{"formula": "Co2Ni3Cu2", "sg": "R3m, #160", "case": "-1% biaxial strain in the (0001) plane", "xc": "PBE", "strain normal to the (0001) plane [%]": 0.595}